ordered Zr0.5Ti0.5N in P4/mmm, (110) facet, 6.7 Å thick
functional: DFT (r2SCAN)
remark: doubtful: it includes the strain energy of another functional's geometry
surface energy per unit area: 1.44 J/m2

galena (lead sulfide), Sn_Pb defect, 1 of 16 replaced
functional: DFT (PBE)
calculated width of the largest electronic gap close to EF: 0.270 eV
calculated E_gap (HOMO-LUMO): 0.270 eV
experimental value: undoped PbS (Fm-3m): band gap = 0.41 eV (direct)

ordered GaAs0.2Sb0.8 in Imm2, (100) facet, 4.3 Å thick
functional: DFT (PBE)
IP: 4.90 eV

6R-calcium disilicide in R-3m, C_i^{0} defect, 24-atom supercell
functional: DFT (LDA)
density of electronic states g(E) within roughly 0.4 eV on either side of the Fermi level: 0.202 states/eV per atom

NbWS2Se2 in P-6m2, V_S^{0} defect, vs. pure elements, 24 atoms/cell
functional: SevenNet-0 (machine-learned potential)
remark: doubtful: it includes the strain energy of another functional's geometry
E_form: 3.09 eV

WAl4 in P1, Si_Al defect (site 7 of 7), 1 of 24 replaced
functional: DFT (PBE)
remark: doubtful
density of electronic states g(E) within roughly 0.4 eV on either side of the Fermi level: 0.241 states/eV per atom

Zn3STe2 in Cm
functional: Stillinger-Weber (force field)
remark: without LO-TO splitting
highest-frequency Γ mode without LO–TO splitting: 417 cm-1

ordered Ga0.4Al0.6P0.4As0.6 in Imm2, (100) facet, 5.9 Å thick
functional: DFT (PBEsol)
IP: 5.26 eV

bismuth-I
functional: DFT (PBE)
remark: doubtful
density of electronic states g(E) within roughly 0.2 eV on either side of the Fermi level: 0.053 states/eV per atom

SnBiSbTe4 in R3m
functional: PBE+rVV10L
remark: doubtful: the gap is so narrow that the bands may be inverted
effective mass of electrons: 0.11 m0

VPtSSe3 in Pm
functional: PBE+D3(BJ)
a: 5.504 angstrom
length of lattice vector b: 3.553 angstrom
c-axis length: 5.869 angstrom
volumetric mass density: 7.455 g/cm^3
nearest-neighbor distance averaged over all atoms: 2.421 angstrom
angle β between the conventional lattice vectors a and c: 91.65 deg

orthorhombic tridymite (SiO2) in C2221, (110) surface, 13.2 Å film
functional: SevenNet-0 (machine-learned potential)
surface energy per unit area: 1.69 J/m2
experimental value: SiO2 (phase not stated): mean surface energy = 0.287 J/m² (surface free energy in vacuo)

CaC2 in I4/mmm, neutral C vacancy, 48-atom cell
functional: DFT (PBEsol)
remark: doubtful: the moment doesn't fit the electron count, so bands are partly filled on this k-mesh
total spin moment ms of the cell: 2.148 μB
highest spin magnetic moment among all atomic sites: 1.446 μB

RhCo2 in P-3m1, (11-20) surface, 6.5 Å film
functional: DFT (PBE)
nearest-neighbor distance averaged over all atoms: 2.424 angstrom
geometric slab thickness excluding atomic radii: 5.183 angstrom
shortest interatomic distance: 2.367 angstrom

GeSi7 in R3, neutral Si-on-Ge antisite, 32-atom cell, Si-rich
functional: vdW-DF-C09
remark: doubtful: it includes the strain energy of another functional's geometry
E_form: 0.91 eV

calcium zirconate (CaZrO3) in P3m1, (11-20) facet, 3.5 Å thick
functional: DFT (PBEsol)
remark: doubtful: it includes the strain energy of another functional's geometry
surface energy per unit area: 0.98 J/m2

GeSi3O8 in P2/m, neutral Si-on-Ge antisite, 48-atom cell, from the pure elements
functional: DFT (PBE)
remark: doubtful: it includes the strain energy of another functional's geometry
E_form: -3.65 eV

BiSbI6 in R3, 2D form, 1 layer thick
functional: HSE06@PBE
EA: 3.66 eV

RuNiAl3 in I4mm, V_Ru^{0} defect, vs. pure elements, 25 atoms/cell
functional: DFT (PBE)
remark: doubtful: it includes the strain energy of another functional's geometry
E_form: 1.93 eV

tin dioxide (SnO2), slab model of the (100) surface, approximately 7 Å thick
functional: DFT (PBEsol)
calculated band-gap energy: 1.46 eV

PtPdSi2 in P21/m, Au substituting for Pd, under -3% of biaxial strain in the (010) plane (on the ordered crystal's own axes), 1 in 8
functional: DFT (r2SCAN)
remark: doubtful: it includes the strain energy of another functional's geometry
substitutional energy: 1.80 eV

Na2LiGaAs2 in Cmce, (110) facet, 13.9 Å thick
functional: PBE+D3
IP: 3.89 eV

InSbSTe2 in R3m
functional: PET-OMat-S+D3(BJ) (machine-learned potential)
remark: doubtful: the cell is unstable against strain in DFT
modulus of rigidity (Hill average): 9.35 GPa
isotropic Young's modulus in the Voigt–Reuss–Hill (VRH) scheme: 26.01 GPa
c11: 64.20 GPa
c12: 43.88 GPa
c13: 24.87 GPa
c33: 51.20 GPa

MnCoSb4 in P2/m, Cu substituting for Co, 1 in 4
functional: DFT (PBE)
a: 5.736 angstrom
length of lattice vector b: 3.434 angstrom
c-axis length: 6.576 angstrom
avg. dopant–NN distance (6 neighbors): 2.674 angstrom
per-atom volume change ΔV/V0: 1.345 %